| Compound | Space group | System | Functional | Remark | Result |
|---|---|---|---|---|---|
| Ca5Bi2O2 | P4/mmm | +2.4% biaxial strain in the (001) plane | HSE | - | strain normal to the (001) plane -1.036 % |
| monoclinic Mn₂Hf₃Si₄ | C2/m, No. 12 | - | r²SCAN | - | mean distance from the Mn site to its 4 nearest neighbours 2.270 Å |
| orthorhombic Fe₂Co₃PtNi₂ | Pmm2, No. 25 | - | HSE | doubtful: it relaxed to a cell whose proportions differ from the given one's by over 8% | density of states within about 0.2 eV of the Fermi level 0.251 states/eV per atom; spin polarisation near the Fermi level -25.66 %; largest spin moment on one atom 3.409 μB |
| orthorhombic TaCoGa₂ | Cmcm, No. 63 | - | r²SCAN | - | density 11.24 g/cm³; mean distance to the nearest neighbour 2.411 Å; lattice constant a 3.908 Å; lattice constant b 9.206 Å; mean distance from the Ta site to its 13 nearest neighbours 2.861 Å |